Calculated properties

compound  case  method  Bader charge on Ca [e]  outward displacement of the Ca atom [Å]  shortest bond distance from the Ca atom to the surface [Å]  number of surface bonds retained by the Ca atom
CaF2(111)  top Ca atom (originally bonded to 7 F) carrying 1 H (the surface has 1 F fewer), 1.52 nm² cell  r²SCAN+rVV10  1.68  0.00  2.33  6